First-principles data

According to HSE, the point defect W_{V} in orthorhombic VCr₂AlB₄ in #47 (1 of 4 replaced) has an electronic density of states near the Fermi level (within about 0.4 eV) of 0.248 states/eV per atom.